First-principles data

At the r²SCAN level, SnGeSi$_{4}$ (Cm) (remark: without LO-TO splitting) shows a highest zone-center phonon frequency of 502 cm-1.